According to r²SCAN, the actinium vanadium oxide AcVO4 (I4_1/amd, no. 141) has a bulk modulus B0 of 106 GPa.

According to r²SCAN, Ge8NaO24Sr7 (Pm-3m, no. 221) has a formation enthalpy of -2.31 eV atom⁻¹.

At the r²SCAN level, Ta36InSi17C18 (R3m) shows a G of 117 GPa and an elastic modulus of 301 GPa.

According to r²SCAN, Bi2O12P3Rb3 (C2/c, no. 15) has a crystal density of 5.31 g/cc, a ΔE vs. competing phases of -16 meV/atom and an E_coh of 4.79 eV atom⁻¹.

According to PET-MAD, a (0001)-oriented Co9I25Ni4PdSi13Y26 surface (R3, no. 146) has a ΔE_ads of undissociated H2 (relaxed and computed with an ML potential) of -0.27 eV.

At the r²SCAN level, the Zr-Ni-Pd compound ZrNiPd2 (P6_3/mmc, no. 194) shows a crystal density of 10.03 g/cc, a ΔE vs. competing phases of 44 meV/atom, an E_coh of 5.30 eV atom⁻¹ and a density of states at the Fermi level of 0.36 per eV per atom.

According to r²SCAN, CuTi4S8 (F-43m) has a formation enthalpy of -1.43 eV atom⁻¹.

At the HSE06 level, the bismuth iridium molybdenum oxide Bi5Ir3Mo12O48 (R3, no. 146) shows a theoretical lowest direct bandgap of 3.09 eV.

According to PBEsol, Al2MgO24Si10 (P1, no. 1) has a theoretical energy gap of 4.12 eV.

At the r²SCAN level, a (210)-oriented N4SiSnZn2 surface (Pc, no. 7) (remark: may be polar) shows a surface formation energy of 1.86 J/m^2.

At the r²SCAN level, the Co-Cu-Ga compound CoCu2Ga7 (P4/mnc, no. 128) shows a formation enthalpy of -0.08 eV atom⁻¹.

At the r2SCAN+rVV10 level, the potassium strontium oxide K2SrO2 (P-3m1, no. 164) shows a total magnetic moment per atom of 0.00 μB per atom.

At the r²SCAN level, Tm6Ta5C11 (P2/m) shows a G of 147 GPa and an elastic modulus of 354 GPa.

At the HSE06 level, GeSi2 (P-6m2, no. 187) shows a theoretical energy gap of 0.59 eV.

At the RPBE level, the (201) surface of magnesium palladium silicide Mg2Pd5Si (Pbam, no. 55) shows a DFT (RPBE) adsorption energy for H* of -0.47 eV.

According to HSE06, the rubidium titanium oxide RbTiO3 (P-1, no. 2) has a theoretical energy gap of 4.65 eV.

At the r²SCAN level, the (22-1) surface of YMoN3 (C2/c) shows a surface formation energy of 1.31 J/m^2.

According to HSE06, β-VO(PO4) (Pnma) has a theoretical lowest direct bandgap of 3.36 eV.

According to r²SCAN, NiAlSi (R-3m) has a mean atomic volume of 13.8 Å^3/atom.

According to r²SCAN, C2GdKO6 (R-3, no. 148) (remark: the magnetic order is undecided) has a total magnetic moment per atom of 0.70 μB per atom.

According to r²SCAN, Ba4HI2Lu3O7 (Cmcm, no. 63) has a formation enthalpy of -2.96 eV atom⁻¹.

At the r²SCAN level, the (511) surface of Rh-Pd-Au-In compound RhPdAuIn2 (Cmmm, no. 65) shows a surface formation energy of 0.95 J/m^2.

At the r²SCAN level, La3In5O12 (Ia-3d) shows a mean atomic volume of 14.9 Å^3/atom.

According to r2SCAN+rVV10, a (01-15)-oriented K2SbScSe4 surface (R-3m, no. 166) has a surface formation energy of 0.39 J/m^2.

At the r2SCAN+rVV10, calibrated level, CsMo30P24Sb12 (Pmm2, no. 25) (element: Sb) shows an antimony-121 chemical isomer shift of -1.69 mm/s.

According to r2SCAN+rVV10, the potassium sulfide KS9 (C2, no. 5) (remark: with most of the surface rearranged) has an elongation of the crystal's equilibrium form of 1.01.

At the r2SCAN+rVV10, against HSE06's band edges level, interstitial H in K2TlBiSe3 (P213) shows a donor ionization energy ΔED from the conduction band edge of 0.78 eV and a depth ΔE of the deepest defect level from the closer of Ec and Ev of 0.78 eV.

At the r2SCAN+D4 level, the (001) surface of hafnium titanium telluride HfTiTe (P4/nmm, no. 129) shows a work function Φ of 3.89 eV.

At the r²SCAN level, the (10-11) surface of manganese iron silicide Mn2Fe7Si3 (P-3m1, no. 164) shows a work function Φ of 4.04 eV.

According to r²SCAN, the (110) surface of Na3Cu3As2S6 (I-43m) has a surface formation energy of 0.14 J/m^2.

At the r2SCAN+rVV10 level, CuAl3PN5 (P-421m) shows a crystal density of 4.08 g/cc, a ΔE vs. competing phases of 14 meV/atom and an E_coh of 5.46 eV atom⁻¹.

At the r²SCAN level, a (11-20)-oriented CGaNSi surface (P3m1, no. 156) shows an ionization potential of 5.50 eV.